Computed values

At the phonons alone in r²SCAN, at 300 K level, MAX-phase Ta2GaC shows an electronic mean free path ℓ at T = 300 K calculated with r²SCAN of 7.3 nm.